r2SCAN+rVV10 predicts that the reaction AlMe2(OiPr) → AlC4H10O* + CH3* (AlMe2(OiPr) = isopropoxodimethylaluminium) at a full inhibitor layer of butanethiol (bound by BuSH → C4H9S* + ½ H2; 6.1 per nm²), less one molecule per cell, on clean W(110) surface (1.48 nm² cell) (remark: the inhibitors move aside, over an unknown barrier; the reference layer relaxed to a lower form) has a reacting Al···C separation at the transition state of 2.81 Å, a reacting Al···W separation at the transition state of 2.79 Å and a reacting C···W separation at the transition state of 2.33 Å.